paraelectric lithium metatantalate, biaxial ε_∥ = +3%, (0001) plane by DFT-r2SCAN (remark: doubtful: two programs disagree under PBEsol) → energy relative to the unstrained cell 16.25 meV/atom
Ba2TiSnO6 (P4/mmm, No. 123), biaxial ε_∥ = -2.4%, (100) plane by DFT-PBEsol (remark: doubtful) → hole mass (harmonic mean over directions) 1.043 m_e
Co2PdNiGe4 (Pm) by DFT-PBEsol → mean distance from the Co site to its 10 nearest neighbours 2.547 Å
Fe5CoPtCu (P4/mmm, No. 123) by SevenNet-0 (machine-learned potential) → bulk modulus 177 GPa